First-principles data

PBEsol+DMFT gives L21 NbCo2Al (applied [001]–[110] shear of +4.5%) a computed E_gap of 0.00 eV.
optB88-vdW predicts that YGeTe (P4/nmm, tetragonal) has a cell volume per atom of 26.1 Å³/atom.